Simulation summary

formula & symmetry & functional & volume [Å³ per atom] \\
\hline
Al$_{4}$As$_{3}$P & P-43m & PBEsol & 22.3 \\
Ga$_{2}$Sc$_{3}$N$_{5}$ & C2/m & PBEsol & 10.6 \\